First-principles data

[r²SCAN+rVV10] Ba2OS [R-3m, #166]: minimum barium–oxygen bond distance d_min = 2.84 Å, minimum barium–sulfur bond distance d_min = 3.11 Å
[DFT (r2SCAN)] Sr2Ir4AlGe3 [P-4m2, #115]: electric field gradient V_zz at Sr = 1.44 ×10²¹ V/m², η_Q(Sr) = 0.21, size of the Sr NMR quadrupolar coupling C_Q = 10.6 MHz, highest pure quadrupole resonance frequency of strontium = 1.76 MHz, electric field gradient V_zz at Al = -0.68 ×10²¹ V/m², η_Q(Al) = 0.00
[r²SCAN+rVV10] Ba2RhZn [R3m, #160]: width of the hyperbolic frequency range = 0.00 eV, absorptive part ε_2 of the interband dielectric function averaged from 800 to 2500 nm = 21
[r²SCAN+U+rVV10] BiMnCl6 [C2, #5]: electric field gradient V_zz at Bi = 7.51 ×10²¹ V/m², η_Q(Bi) = 0.01, size of the Bi NMR quadrupolar coupling C_Q = 76.7 MHz, highest pure quadrupole resonance frequency of bismuth = 12.8 MHz, electric field gradient V_zz at Mn = 4.71 ×10²¹ V/m², η_Q(Mn) = 0.01
[DFT (r2SCAN)] AgCu2MgO2(SeO4)2 [P1, #1]: bulk modulus B_0 = 51 GPa
[r²SCAN+rVV10] BaSmCl5 [C2/c, #15] (remark: 4f levels left out): hull distance = 0.0 meV atom⁻¹, density ρ = 4.26 g/cm^3
[r²SCAN+rVV10] C8H20N10Ni [P21/c, #14]: minimum nitrogen–hydrogen bond distance d_min = 1.01 Å, minimum carbon–hydrogen bond distance d_min = 1.08 Å, minimum carbon–nitrogen bond distance d_min = 1.31 Å, minimum nickel–nitrogen bond distance d_min = 1.84 Å
[r²SCAN+rVV10] Rb2SrUSe4 [P2/m]: μ_0M = 0.089 T